Compound & Symmetry & Case & Theory & Remark & Result \\
\hline
zinc-blende gallium arsenide & F$\bar{4}$3m & vacancy on the arsenic sublattice next to a copper dopant on a gallium site (VAs–CuGa), net charge -1 e & r²SCAN & such values missed their lab check, which had only other elements; one k-point can split like atoms by about 0.3 eV & initial-state Ga 2p binding-energy shift from the perfect crystal (mean over 2 atoms 2.8 Å from the defect's centre) 0.26 eV; initial-state Ga 2p binding-energy shift from the perfect crystal (one atom 3.5 Å from the defect's centre) 0.49 eV; initial-state Ga 2p binding-energy shift from the perfect crystal (mean over 4 atoms 4.1 Å from the defect's centre) -0.43 eV; initial-state Ga 2p binding-energy shift from the perfect crystal (one atom 4.8 Å from the defect's centre) -0.35 eV; initial-state Ga 2p binding-energy shift from the perfect crystal (mean over 2 atoms 4.9 Å from the defect's centre) -0.34 eV \\
zinc-blende gallium phosphide & F$\bar{4}$3m & gallium interstitial (Ga$_{i}$), net charge +3 e & r²SCAN & such values missed their lab check, which had only other elements; one k-point can split like atoms by about 0.3 eV & initial-state Ga 2p binding-energy shift from the perfect crystal (one atom 0.0 Å from the defect's centre) 2.06 eV; initial-state P 2p binding-energy shift from the perfect crystal (mean over 4 atoms 2.4 Å from the defect's centre) 1.30 eV; initial-state Ga 2p binding-energy shift from the perfect crystal (mean over 6 atoms 2.9 Å from the defect's centre) 1.20 eV; initial-state P 2p binding-energy shift from the perfect crystal (mean over 5 atoms 4.6 Å from the defect's centre) 0.77 eV \\
monoclinic gallium(III) oxide & - & zirconium dopant on a gallium site next to a nitrogen dopant on an oxygen site (ZrGa–NO), charge state 0, O site with 4 Ga neighbours at 1.87–2.07 Å and Ga site with 6 O neighbours at 1.94–2.07 Å & r²SCAN & such values missed their lab check, which had only other elements & initial-state Ga 2p binding-energy shift from the perfect crystal (one atom 2.3 Å from the defect's centre) -0.15 eV; initial-state Ga 2p binding-energy shift from the perfect crystal (one atom 2.4 Å from the defect's centre) -0.17 eV; initial-state Ga 2p binding-energy shift from the perfect crystal (one atom 2.6 Å from the defect's centre) -0.38 eV \\
wurtzite gallium nitride & - & vacancy on the nitrogen sublattice next to a lithium dopant on a gallium site (VN–LiGa), net charge +1 e & r²SCAN & such values missed their lab check, which had only other elements & initial-state Ga 2p binding-energy shift from the perfect crystal (mean over 2 atoms 2.9 Å from the defect's centre) 1.48 eV; initial-state Ga 2p binding-energy shift from the perfect crystal (one atom 3.0 Å from the defect's centre) 1.37 eV; initial-state Ga 2p binding-energy shift from the perfect crystal (mean over 4 atoms 3.3 Å from the defect's centre) -0.01 eV; initial-state Ga 2p binding-energy shift from the perfect crystal (mean over 2 atoms 3.7 Å from the defect's centre) -0.09 eV; initial-state Ga 2p binding-energy shift from the perfect crystal (one atom 3.8 Å from the defect's centre) -0.11 eV; initial-state Ga 2p binding-energy shift from the perfect crystal (one atom 3.9 Å from the defect's centre) -0.11 eV \\